Mg7In4 [#187] was studied in r²SCAN, where its plasma frequency equals 5.25 eV, its rms Fermi velocity equals 9.24 ×10⁵ m/s, its resistivity times mean free path equals 18.1 ×10⁻¹⁶ Ω m², its lowest plasma frequency equals 3.92 eV, its highest plasma frequency equals 7.22 eV and its resistivity times mean free path along best axis equals 11.1 ×10⁻¹⁶ Ω m².
TiFeRh4Zn2 [#123] was studied in r²SCAN, where its plasma frequency equals 3.20 eV, its rms Fermi velocity equals 5.59 ×10⁵ m/s, its resistivity times mean free path equals 28.1 ×10⁻¹⁶ Ω m², its lowest plasma frequency equals 2.86 eV, its highest plasma frequency equals 3.36 eV and its resistivity times mean free path along best axis equals 25.7 ×10⁻¹⁶ Ω m².
Ti8Ga4CN3 [P-3m1] was studied in r²SCAN, where its volume equals 13 Å³/atom.
Hf3RhCu2Al3 [#189] was studied in r²SCAN, where its electrons per atom (filled shells, Hf 5d) equals 3.0, its band centre from the Fermi level (filled shells, Hf 5d) equals -2.07 eV, its electrons per atom (filled shells, Rh 4d) equals 8.4, its band centre from the Fermi level (filled shells, Rh 4d) equals -3.09 eV, its electrons per atom (filled shells, Cu 3d) equals 9.6 and its band centre from the Fermi level (filled shells, Cu 3d) equals -3.59 eV.
Within r²SCAN+rVV10, YAgPuS4 [#74] is found to have a nearest neighbours (Ag–S) of 2.57 Å, a nearest neighbours (Pu–S) of 2.68 Å and a nearest neighbours (Y–S) of 2.72 Å.
Zr6IrAs2 [#189] was studied in r²SCAN, where its reflectance (450 nm) equals 53 %, its reflectance (550 nm) equals 55 %, its reflectance (633 nm) equals 57 % and its reflectance (650 nm) equals 59 %.
Within r²SCAN, ScAgAl2 [#123] is found to have a field gradient Vzz (Al) of 1.88 ×10²¹ V/m², a field gradient's asymmetry (Al) of 0.43, a quadrupole coupling size (Al) of 6.66 MHz and a highest NQR line (Al) of 1.93 MHz.
ordered Mg0.75Hg0.25S [#215] was studied in r²SCAN, where its bulk over shear modulus equals 3.07, its longitudinal sound speed equals 4.89 km/s, its transverse sound speed equals 2.33 km/s, its mean sound speed equals 2.62 km/s, its Debye temperature equals 273 K and its minimum lattice thermal conductivity equals 0.65 W/(m K).
Within r²SCAN, Ti4CSe5 [#12] is found to have a mean Bader charge (Ti) of 1.66 e, a mean Bader charge (C) of -2.06 e and a mean Bader charge (Se) of -0.91 e.
Within r²SCAN+U+rVV10, (VO)2(SeO3)2·5H2O [#15] is found to have an electron density of states mass of 14 m_e, an effective density of conduction states at 300 K of 1.3e+21 per cm³, a distance to the next conduction band of its spin of 0.02 eV, a hole mass of 7.8 m_e, a hole density of states mass of 9.1 m_e and an effective density of valence states at 300 K of 6.9e+20 per cm³.
Ba2CuGa3Al4 [P-4m2] was studied in r²SCAN, where its field gradient Vzz (Ba) equals -3.74 ×10²¹ V/m², its field gradient's asymmetry (Ba) equals 0.69, its quadrupole coupling size (Ba) equals 21.3 MHz, its highest NQR line (Ba) equals 11.5 MHz, its field gradient Vzz (Cu) equals -2.28 ×10²¹ V/m² and its field gradient's asymmetry (Cu) equals 0.00.
barium iron niobate [#225] was studied in r²SCAN+U, where its elastic constant (C11) equals 264 GPa, its elastic constant (C12) equals 115 GPa and its elastic constant (C44) equals 109 GPa.
Within r²SCAN, NbMo2 [#139] is found to have a colour CIELAB (L*) of 80, a colour CIELAB (a*) of 0.00, a colour CIELAB (b*) of -2 and a colour CIELAB (C*) of 2.
Within r²SCAN, Ni2RhPt [#123] is found to have an energy of formation of 0.0 eV/atom.
Within r²SCAN+U+rVV10 shifted to the HSE06 gap, Na2Ni(C5O5)2·6H2O [P-1] is found to have a refractive index at 589 nm (at 21° from a) of 1.48, a refractive index at 589 nm (at 41° from c) of 2.40 and a refractive index at 589 nm (at 49° from c) of 2.46.
Within r²SCAN+rVV10, C8H10O3 [#2] is found to have a hole mass (at 7° from a) of 6.6 m_e, a hole mass (at 9° from [01−1]) of 16 m_e and a hole mass (at 4° from [111]) of 31 m_e.
CaY4S6 [#63] was studied in r²SCAN, where its colour CIELAB (L*) equals 44, its colour CIELAB (a*) equals 20, its colour CIELAB (b*) equals 2 and its colour CIELAB (C*) equals 20.
Within r²SCAN, La2PtCu4Ge3 [#115] is found to have a volume of 18 Å³/atom.
KInI2 [#123] was studied in r²SCAN+rVV10, where its electrons per atom (filled shells, K 3p) equals 6.0, its band centre from the valence band top (filled shells, K 3p) equals -14.24 eV, its electrons per atom (filled shells, In 5s) equals 1.9, its band centre from the valence band top (filled shells, In 5s) equals -3.48 eV, its electrons per atom (filled shells, In 5p) equals 1.0 and its electrons per atom (filled shells, I 5p) equals 5.5.
Within r²SCAN, SrPtGeO5 [#15] is found to have a r2SCAN gap without the coupling of 0.51 eV.
CsFeGaF6 [Imma] was studied in r²SCAN+U, where its energy of formation equals -2.9 eV/atom.
Within r²SCAN, Sc8P3Te4Se [#166] is found to have an electrons per atom (filled shells, Te 5p) of 4.7, a band centre from the Fermi level (filled shells, Te 5p) of -3.88 eV, an electrons per atom (filled shells, Se 4p) of 4.7 and a band centre from the Fermi level (filled shells, Se 4p) of -5.07 eV.
Within r²SCAN+rVV10, Cs3Ag2CaCl9 [#164] is found to have a unscreened plasma energy of free electrons of 0.93 eV, a least unscreened plasma energy over polarisations of 0.60 eV, a lowest plasmon of 1.60 eV, a width of clear window above plasmon of 0.03 eV, a sunlight absorbed by an opaque piece of 74 % and a daylight through a 10 nm film of 90 %.
HgSn3SbAs [#11] was studied in r²SCAN+rVV10, where its permittivity at 633 nm (ε1) equals -29 and its permittivity at 633 nm (ε2) equals 24.